Calculated properties

Crystal	Symmetry	System	Functional	Remark	Result
LiSrCrF6	P312, No. 149	-	LAK	-	highest spin magnetic moment among all atomic sites 2.841 Bohr magnetons
MgH6Cu3O6Cl2	P-3m1	-	N12	-	highest spin magnetic moment among all atomic sites 0.577 Bohr magnetons
PtNi3O6	R3, No. 146	-	LDA	-	highest spin magnetic moment among all atomic sites 1.193 Bohr magnetons
(010)-oriented M-dysprosium niobate surface	-	5.5-Å-thick slab	mBEEF	-	highest spin magnetic moment among all atomic sites 4.639 Bohr magnetons
MnFeNiGa	F-43m, No. 216	point defect Hg(Ga), sublattice concentration 1/8	BEEF-vdW	-	highest spin magnetic moment among all atomic sites 2.950 Bohr magnetons
Tl2CuAsO4	P2_1, No. 4	neutral point defect Vac(Tl) (4-fold site), 32 atoms per supercell	PBEsol	-	highest spin magnetic moment among all atomic sites 0.177 Bohr magnetons
NaTiAlTaO6	R3	-	PBEsol+SOC	-	highest spin magnetic moment among all atomic sites 0.546 Bohr magnetons; maximum magnitude of the site-projected orbital moment 0.009 Bohr magnetons; formation energy referenced to the R-3 phases of NaAl2TaO6 and NaTi2TaO6 20.42 meV/atom
Mg2NiBr6	C2/m, No. 12	-	LDA+U	-	highest spin magnetic moment among all atomic sites 1.605 Bohr magnetons
Mg5VO6	C2/m, No. 12	-	r²SCAN+D3(BJ)	-	highest spin magnetic moment among all atomic sites 2.364 Bohr magnetons
KNaSmTaO5	P4/nmm	-	r²SCAN+SOC	-	highest spin magnetic moment among all atomic sites 4.797 Bohr magnetons; maximum magnitude of the site-projected orbital moment 0.326 Bohr magnetons
La2ScTiO6	P21/c	(010) surface, 11.3 Å film	r2SCAN	-	highest spin magnetic moment among all atomic sites 0.644 Bohr magnetons
Rb2LiTiCl6	P-3m1	(10-10) surface, 6.0 Å film	HSE06	-	highest spin magnetic moment among all atomic sites 0.863 Bohr magnetons
MgNi3F8	R-3m	sheet, 2 layers	HSE03	-	highest spin magnetic moment among all atomic sites 1.782 Bohr magnetons
Ba2CN2BrI	Cm	neutral C-on-Br antisite, 28-atom cell	TASK	doubtful: differences from other cells or methods may come from unequal k-meshes, smearings or other settings	highest spin magnetic moment among all atomic sites 1.230 Bohr magnetons
Mn2Cl2BrI	Cm, No. 8	-	mBEEF	-	highest spin magnetic moment among all atomic sites 4.567 Bohr magnetons
AgCd2InS4	I-42m, No. 121	point defect Pb(In), sublattice concentration 1/5	HSE03	-	highest spin magnetic moment among all atomic sites 0.144 Bohr magnetons